| crystal | system | functional | remark | harmonic wavenumber [cm-1] |
|---|---|---|---|---|
| (101)-oriented alpha-cristobalite SiO2 with 4.9 Q3 Si-OH surface sites per nm² | band of the skeletal bend at C bonded to O and Ru (mixed with the skeletal bend at Ru bonded to seven C and O; antisymmetric Ru-C stretch of C bonded to O and Ru; the 2nd highest in wavenumber of 3 such; one mode per cell) at the reacting site after the step O-H* + RuCpEt(CO)2 → O-Ru(C5H5)(CO)2* + C2H6, 1.6 nm² cell | DFT (PBEsol) | such values missed their lab check in r2SCAN+rVV10; the product may have lower forms | 532 |